Ni2Mo (Cmcm); vdW-DF3-opt1; density of states within about 0.2 eV of the Fermi energy: 0.565 states/eV per atom
Cd4Be2STe5 (P3m1); r2SCAN+D3(BJ); theoretical direct band gap: 1.061 eV
HfTiC (Pmn21); PET-OMat-S (machine-learned potential); modulus of rigidity (Hill average): 107.8 GPa; E_VRH: 266.4 GPa; Poisson's ratio (Hill): 0.236; speed of sound (longitudinal, polycrystalline): 5.928 km/s; transverse elastic wave velocity in the polycrystal: 3.483 km/s; Θ_D (elastic): 467.6 K
NbIr3 (P63/mmc); r²SCAN; crystallographic density D_x: 18.75 g/cm^3; mean nearest-neighbour distance: 2.735 angstrom; a: 5.544 angstrom; c-axis lattice parameter: 4.455 angstrom; mean bond length between the Nb site and its 12 nearest neighbours: 2.765 angstrom [observed: NbIr3 (L12, Pm-3m): density 18.8 g/cm³]
ZnTe, [110] axis strained by +2.4%, remaining dimensions unchanged; RS-DDH; theoretical electronic band gap: 1.84 eV [observed: unstrained ZnTe (cubic, F-43m): band gap 2.25 eV (300 K)]
Cu2LiKBr4 (I222); optB88-vdW; theoretical direct band gap: 2.363 eV
VW3NbC5 (P3m1); DFT-LDA; density of states within about 0.2 eV of the Fermi energy: 0.506 states/eV per atom
AlGa2NP2 (Imm2), ε_biax = -1% in the (001) plane; N12; V/N: 16.1 Å³ per atom